Simulation summary

Compound; Space group; Case; Theory; Remark; Mean distance from O to 2 Ga neighbours (for the defect's O) [Å]
indium gallium zinc oxide (InGaZnO4); No. 10; native O interstitial complexed with a Ga-on-Zn antisite defect, Ga and Zn ordered in rows, charge -1, C1 symmetry; RPBE at r2SCAN's lattice; further local modes may be missing; 1.820